ωB97M-V//r2SCAN+rVV10 gives the reaction AsH3 → AsH2* + H* (opening one of the surface's Si-Ge bonds) on Si0.5Ge0.5(100)-(2×1), with one H on each dimer atom (1.22 nm² cell) (remark: not checked against measurements; one random arrangement of the alloy) a reaction energy (from the separated reactants to the adsorbed products) of -0.50 eV.
r2SCAN-D4//ωB97X-D3(BJ) gives the GeI₃ + Br⁺ + 2e⁻ channel in the electron ionization of gas-phase GeBrI₃ (remark: not checked against measurements) a thermochemical threshold energy at 0 K of 14.65 eV.
r2SCAN+rVV10 predicts that La–Ge co-doped polar o-phase ZrO₂ (Pca2_1) with La on 6.25% and Ge on 3.12% of cation sites, compensated by vacancies on 1.56% of O sites (fully relaxed (zero stress), one Zr₂₉La₂GeO₆₃ SQS realization, single ferroelectric domain, Voigt axes 1 ∥ long lattice vector and 3 ∥ P counted from fluorite) (remark: not checked against measurements; uncertain, as one strain is very soft) has a piezoelectric constant d33 of -1.7 pm/V, a piezoelectric constant d31 of -1.3 pm/V, a piezoelectric constant d32 of -2.9 pm/V, a piezoelectric constant d15 of 5.3 pm/V and a piezoelectric constant d24 of 10.2 pm/V.
r2SCAN+rVV10 predicts that the reaction SiH2Cl2(g) → SiHCl2* + H* (dissociative adsorption) at neighbouring atoms of two dimers in one row (bare Ge and bare Ge) on clean Ge(001) 2×1 (2.56 nm² slab cell) (remark: this method missed its lab check on barriers) has an activation barrier (from the adsorbed state) of 0.52 eV, a transition-state energy (relative to the separated reactants) of -0.02 eV, a reverse barrier of 1.46 eV and an overall barrier (largest rise from any state to a later one) of 0.52 eV.
rev-vdW-DF2 gives indium atom replacing molybdenum in a free-standing 2H-MoSe₂ monolayer (remark: such values missed their lab check) a transition level above valence band (-1/-2) of 1.68 eV, a transition level below conduction band (-1/-2) of -0.19 eV and a transition level relative to the vacuum level (-1/-2) of -3.85 eV.
RPBE ΔSCF on r2SCAN+rVV10 geometries gives a Zn atom (bonded to 4 Mo of the surface) of the adsorbed product of the step ZnEt* → Zn* + Et* (earlier: ZnEt2 dissociates at its bond to Et) on clean Mo(110) surface (0.89 nm⁻² coverage) (remark: not checked against measurements; the product may have lower forms) a core-level Zn 2p3/2 binding-energy shift (relative to Zn bonded to 2 C in gaseous ZnEt2, after adding the adsorbate-free surface's work function) of -2.70 eV.
r2SCAN predicts that a vacancy of O next to a vacancy of Si in α-quartz SiO2 [P3221] (net spin 0 μB at charge 0 and 1 μB at charge -1, in a metastable form at charge -1) (remark: a lower electronic state was found; the carrier changes its orbital on the way; one vibration describes it poorly; such barriers missed their lab check, and real ones can be far lower) has a Marcus capture barrier (electron capture at charge 0) of 0.05 eV, a classical capture barrier from the configuration-coordinate curves (hole capture at charge -1) of 0.03 eV and a Marcus capture barrier (hole capture at charge -1) of 0.03 eV.
r2SCAN predicts that SnO2 (P42/mnm) with H on 1.56% of the O sites (8.6×10²⁰ cm⁻³) (periodic array of neutral dopants, at the undoped r2SCAN lattice, no spin-orbit coupling) (remark: not checked against measurements) has a Fermi level above the conduction band edge (undoped host with as many electrons in rigid bands) of 1.115 eV and a density of states at the Fermi level (undoped host with as many electrons in rigid bands) of 1.5e+21 per eV per cm³.
PBEsol predicts that the Al-site vacancy at the Al/Ru-terminated surface of the CsCl-type RuAl(110) slab (without surface reconstruction) (remark: not checked against measurements; its lowest form is Ru vacancy plus Ru on Al's site; uses lower magnetic states in which it wasn't relaxed) has an effective formation energy (against the bulk, stoichiometric crystal at 300 °C) of 1.49 eV.
RPBE//rev-vdW-DF2 predicts that atomic O adsorbed on Ru(0001) precovered with 1.3 chd per nm² (1.59 nm² cell, chd: 1,3-cyclohexadiene) (remark: the same calculation in rev-vdW-DF2 missed its lab check on clean surfaces; the search may have missed a lower arrangement of the layer; the clean surface's cell may differ in width) has a change in adsorption energy from the clean surface (positive if weaker) of -0.01 eV.
HSE06 on r2SCAN+rVV10 geometries gives a 5-layer stack of WS2 in AbA CaC AbA BcB CaC stacking (site letters run upward through the stack, cations lowercase and anions uppercase) (remark: not checked against measurements) a calculated band gap of 1.7 eV.
rev-vdW-DF2 predicts that surface decomposition of C₂H₆* to C₂H₅* + H* on the Al termination of Al₃Ti(110) has a C-H distance in the transition state (breaking bond) of 1.60 Å, a magnitude of the transition state's imaginary frequency (rigid slab) of 1242 cm-1, a net Bader charge on the adsorbate in the transition state of -0.91 e and a zero-point correction to the forward barrier of -0.17 eV.
DD-RSH-CAM gives Pt on Cu's site in Cu2O [Pn-3m] (remark: this charge state isn't settled) a distance from the Pt atom to its nearest neighbour, O (charge 0) of 2.02 Å, a displacement of the Pt atom from the lattice site (charge 0) of 0.00 Å, a distance from the Pt atom to its nearest neighbour, O (charge -1) of 2.02 Å and a displacement of the Pt atom from the lattice site (charge -1) of 0.00 Å.
r2SCAN+rVV10 gives a vacuum-separated HfO₂ (101) slab containing 8 cation planes and constructed from the non-centrosymmetric orthorhombic structure (space group Pca2_1) (c-axis polarization, substitution of 2 F for one O on both sides of the slab (1 per side, cell area 36 Å²)) (remark: not checked against measurements; it may have no barrier to the lower form; only metastable) a polar displacement in the film's middle as a share of the bulk's (along the bulk's direction) of 51 %, a polar displacement of the cations relative to the anions in the film's middle (in-plane magnitude) of 0.151 Å and a polar displacement of the cations relative to the anions in the film's middle (toward the positive face) of 0.062 Å.
r2SCAN+rVV10 predicts that (benzene)(1,3-cyclohexadiene)ruthenium adsorbed on amorphous WO₃, OH coverage 4.1 nm⁻² (native WOx model) (lateral cell area: 1.46 nm²) (remark: not checked against measurements; one patch of a glass that a learned potential made) has a molecular adsorption energy (negative if bound) of -0.99 eV.
optB88-vdW//rev-vdW-DF2 gives the reaction Mo(C6H6)2* → Mo(cyclo[CCHCHCHCHCH])(C6H6)* + H* on Mo/N-terminated β-Mo2N(001) (remark: this method puts whole depositions too far uphill) a reaction energy (each species adsorbed separately) of -2.89 eV.